Computed values

| Crystal | Space group | Theory | E_f [eV atom⁻¹] |
|---|---|---|---|
| Na2ZnCl2F2 | I4/mmm | r2SCAN+rVV10 | -2.33 |
| SnVO4 | Cmmm | r2SCAN+U | -2.19 |
| CuCrP2Se6 | P21/c | r2SCAN+rVV10 | -0.34 |
| Ca3Ga3TaSi2O14 | P321 | DFT-r2SCAN | -2.90 |
| LaPt2Zn4 | P42/mnm | DFT-r2SCAN | -0.74 |
| ordered Sn0.875Si0.125O2 | Immm | DFT-r2SCAN | -1.94 |
| Pr3Cu4Si4 | Immm | DFT-r2SCAN | -0.57 |
| AgCuCdSnSe4 | I-4 | r2SCAN+rVV10 | -0.41 |